crystal, space group, method, result
Sr2PdAuAs2, P-6m2, r²SCAN, distance between the nearest gold and arsenic atoms 2.53 Å; distance between the nearest palladium and arsenic atoms 2.53 Å; distance between the nearest strontium and palladium atoms 3.30 Å
Ni2PtSe4, P-1, r²SCAN, E_f -0.32 eV atom⁻¹
Gd3Au7Sn3, P63/m, r²SCAN, rigidity modulus 23.9 GPa; Young's modulus of elasticity 66.0 GPa; Poisson coefficient 0.38; density 13.1 g cm⁻³; bulk modulus −V(∂P/∂V) 92.4 GPa; elastic anisotropy index Aᵁ 0.68
PuMo₂Si₂C, P4/mmm, r²SCAN, Pu-6d N(E_F) per eV per Pu atom 0.14; Pu-5f N(E_F) per eV per Pu atom 0.60; Mo-4d N(E_F) per eV per Mo atom 0.42; Si-3p N(E_F) per eV per Si atom 0.11; C-2p N(E_F) per eV per C atom 0.080
Rb₂Mg₂O₃, P2₁/c, HSE06, theoretical VBM–CBM gap 4.52 eV
Pd6Cu5Al, Cmmm, r²SCAN, theoretical VBM–CBM gap 0.00 eV
LaMnO₃, P6₃/mmc, r2SCAN+U, oxygen 2p occupation number per atom 4.9; O 2p-band center vs. E_F (occupied states) -2.76 eV
CeYO₂Te, I4mm, r²SCAN, cerium 5d occupation number per atom 1.4; occupied Ce 5d band center relative to the valence band maximum -4.95 eV; cerium 4f occupation number per atom 1.2; occupied Ce 4f band center relative to the valence band maximum -0.56 eV; yttrium 4d occupation number per atom 1.3; occupied Y 4d band center relative to the valence band maximum -4.96 eV